The bound P–vacancy pair, with the vacancy on the N site, in TiAlN2 (I4_1/amd, No. 141) (V_N-trapped P, 3 Al/3 Ti coordination, V_N formation counted, referenced to P2(g) and pure N) was studied in RPBE on rescaled r²SCAN geometries (remark: not checked against measurements), where its energy of solution ΔE_sol (ZPE not included) equals 3.77 eV and its heat of solution with the ZPE correction calculated in r2SCAN equals 3.84 eV.